GaInSb in P6_3/mmc
functional: HSE06 hybrid DFT
E_f: 0.06 eV atom⁻¹

In3Sc2Te6Y in C2/m
functional: GGA-PBEsol
E_f: -0.87 eV atom⁻¹

Hf3P4 in I-43d
functional: MS1
E_f: -0.98 eV atom⁻¹

As4Ga7Sb3 in R3m
functional: r2SCAN+D4
remark: doubtful: it includes the strain energy of another functional's geometry
E_f: -0.31 eV atom⁻¹

Cd2Zn in Fm-3m
functional: HSE06 hybrid DFT
E_f: 0.07 eV atom⁻¹

BaCdGaMg2 in I4mm
functional: GGA-PBEsol
E_f: -0.28 eV atom⁻¹

HfS6W2 in P-31m
functional: optPBE-vdW
E_f: -0.96 eV atom⁻¹

AlCaGaTe4 in P4/nbm
functional: r2SCAN meta-GGA
E_f: -0.87 eV atom⁻¹

Sc4In2CN in P-3m1
functional: GGA-PBEsol
E_f: -0.94 eV atom⁻¹

GeTiV in Pmm2
functional: GGA-PBEsol
E_f: -0.50 eV atom⁻¹

As2CaO6 in C2/m
functional: r2SCAN meta-GGA
E_f: -1.76 eV atom⁻¹

Cd2PbS2Se in Cmc2_1
functional: GGA-PBEsol
E_f: -0.52 eV atom⁻¹

CuRh4Ti5 in P4/mmm
functional: r2SCAN+rVV10
E_f: -0.65 eV atom⁻¹

SSe2Sn4Te in Cmmm
functional: MS1
remark: doubtful: it includes the strain energy of another functional's geometry
E_f: -0.31 eV atom⁻¹

ordered Mg0.5Zn0.5S in Cm
functional: BEEF-vdW
E_f: -1.20 eV atom⁻¹

Pt3S5Te in Cm
functional: HSE06+D3(BJ)
E_f: -0.50 eV atom⁻¹

Al3Cu3Pt2 in P-62m
functional: HSE06 hybrid DFT
remark: doubtful: it includes the strain energy of another functional's geometry
E_f: -0.64 eV atom⁻¹

Al4N3P in Pm-3m
functional: PET-OMat-S (machine-learned potential)
E_f: -0.52 eV atom⁻¹

CuIn4Ni2 in I4/mmm
functional: SevenNet-l3i5 (machine-learned potential)
E_f: -0.05 eV atom⁻¹

CHfN5Ti5 in P3m1
functional: HSE06 hybrid DFT
E_f: -1.68 eV atom⁻¹

ordered Na1.25Li0.75S in Pm
functional: r2SCAN+D3(BJ)-ATM
E_f: -1.38 eV atom⁻¹

AlInN4Sc2 in P3m1
functional: r2SCAN meta-GGA
E_f: -1.33 eV atom⁻¹

Co7NiTi4 in P2/m
functional: TM
remark: doubtful: it includes the strain energy of another functional's geometry
E_f: -0.28 eV atom⁻¹

Y2BiSbS6 in Pm
functional: GGA-PBEsol
E_f: -1.23 eV atom⁻¹